Computed values

## rhombohedral Cd$_7$STe$_6$ in R3m, no. 160, point defect $\mathrm{V_{Cd}}^{0}$ (site 5 of 7), pure-element reservoirs, 42-atom supercell
TM results
remark: doubtful: it includes the strain energy of another functional's geometry
defect formation energy: 2.66 eV

## monoclinic NiMgF$_5$ in C2/c, no. 15, point defect $\mathrm{O_{i}}^{0}$, pure-element reservoirs, 28-atom supercell
GAM results
remark: not the ground state; doubtful: it includes the strain energy of another functional's geometry
defect formation energy: 2.59 eV

## tetragonal MnCuTlSe$_2$ in I-4m2, no. 119, point defect $\mathrm{V_{Cu}}^{0}$, pure-element reservoirs, 25-atom supercell
PBEsol results
remark: not the ground state
defect formation energy: -0.03 eV

## monoclinic ordered Cd$_{0.5}$Hg$_{0.5}$S$_{0.5}$Te$_{0.5}$ in Pm, no. 6, point defect $\mathrm{Hg_{Cd}}^{0}$ (next to 2 S and 2 Te), pure-element reservoirs, 24-atom supercell
PBEsol results
defect formation energy: 0.66 eV